amorphous In-Ga-Zn oxide (In:Ga:Zn = 3:1:1), O atom (bonded to 4 In; 2.95 Å from the defect) at an O vacancy with one H 3.4 Å away (charge -1; as H on metal; the missing O was bonded to 2 In, 1 Ga and 1 Zn; the metals nearest to the vacant site are In at 1.9 Å, In at 1.9 Å, In at 2.5 Å, Zn at 2.5 Å and Ga at 3.3 Å); r2SCAN (remark: such values missed their lab check; a learned potential made the glass; metals trap two of the electrons, and in HSE06 such forms are almost never as stable as charge +1); electric quadrupole coupling constant C_Q of the O-17 nucleus: 1.54 MHz; asymmetry ηQ of the quadrupole coupling tensor: 0.54
amorphous ternary oxide containing indium and zinc in a mole ratio of 5 to 1, O atom (bonded to 4 In; 3.59 Å from the defect) at an O vacancy (charge +2; the missing O was bonded to 3 In; nearest metals In at 2.1 Å, In at 2.1 Å, In at 2.7 Å, Zn at 3.0 Å and In at 3.8 Å); r2SCAN (remark: such values missed their lab check; a learned potential made the glass); electric quadrupole coupling constant C_Q of the O-17 nucleus: -1.88 MHz; asymmetry ηQ of the quadrupole coupling tensor: 0.78
amorphous InGaZnO_x (In/Ga/Zn molar ratio 1/2/1), O atom (bonded to 1 In and 2 Ga; 3.83 Å from the defect) at an O vacancy (charge 0; the missing O was bonded to 2 Ga and 1 Zn; nearest metals Zn at 1.6 Å, Ga at 1.7 Å, Ga at 2.3 Å, Ga at 2.8 Å and Zn at 3.7 Å); LAK on r²SCAN geometries (remark: such values missed their lab check; a learned potential made the glass); electric quadrupole coupling constant C_Q of the O-17 nucleus: 5.10 MHz
amorphous Ga2O3, O atom (bonded to 3 Ga; 3.93 Å from the defect) at interstitial H (charge -1; as a hydroxyl; nearest metals Ga at 2.3 Å, Ga at 2.3 Å, Ga at 2.4 Å, Ga at 2.5 Å and Ga at 2.9 Å); LAK on r²SCAN geometries (remark: such values missed their lab check; a learned potential made the glass; metals trap two of the electrons; includes a lasting rearrangement of the glass); electric quadrupole coupling constant C_Q of the O-17 nucleus: 5.43 MHz
amorphous InGaZnO_x (In/Ga/Zn molar ratio 1/3/6), O atom (bonded to 3 Zn; 3.77 Å from the defect) at an O vacancy (charge 0; the missing O was bonded to 1 Ga and 3 Zn; nearest metals Ga at 1.6 Å, Zn at 1.6 Å, Zn at 2.1 Å, Zn at 2.4 Å and Ga at 3.4 Å); r2SCAN (remark: such values missed their lab check; a learned potential made the glass); electric quadrupole coupling constant C_Q of the O-17 nucleus: 2.35 MHz; asymmetry ηQ of the quadrupole coupling tensor: 0.42
amorphous In-Ga-Zn oxide (In:Ga:Zn = 2:1:2), O atom (bonded to 1 In and 2 Ga; to 2 In and 2 Ga without the defect; 3.63 Å from the defect) at interstitial H (charge -1; as a hydroxyl; nearest metals Zn at 2.5 Å, In at 2.7 Å, In at 2.8 Å, In at 3.0 Å and Zn at 3.1 Å); HSE06 on r²SCAN geometries (remark: such values missed their lab check; a learned potential made the glass; metals trap two of the electrons, and in HSE06 such forms are almost never as stable as charge +1; includes a lasting rearrangement of the glass); electric quadrupole coupling constant C_Q of the O-17 nucleus: 4.97 MHz
amorphous In-Ga-Zn oxide (In:Ga:Zn = 5:1:6), O atom (bonded to 2 In and 2 Zn; 3.46 Å from the defect) at an O vacancy holding one H (charge +1; as H on metal; the missing O was bonded to 1 In and 2 Zn; nearest metals Zn at 1.9 Å, Zn at 2.0 Å, In at 2.3 Å, Zn at 2.8 Å and Zn at 3.1 Å); HSE06 on r²SCAN geometries (remark: such values missed their lab check; a learned potential made the glass; includes a lasting rearrangement of the glass); electric quadrupole coupling constant C_Q of the O-17 nucleus: -3.96 MHz
amorphous In-Ga-Zn oxide (In:Ga:Zn = 2:3:1), O atom (bonded to 2 Ga and 1 Zn; 2.99 Å from the defect) at an O vacancy holding one H (charge +1; as H on metal; the missing O was bonded to 3 In; nearest metals In at 2.0 Å, In at 2.1 Å, In at 2.4 Å, Ga at 3.1 Å and Zn at 3.3 Å); r2SCAN (remark: such values missed their lab check; a learned potential made the glass); electric quadrupole coupling constant C_Q of the O-17 nucleus: 5.84 MHz; asymmetry ηQ of the quadrupole coupling tensor: 0.12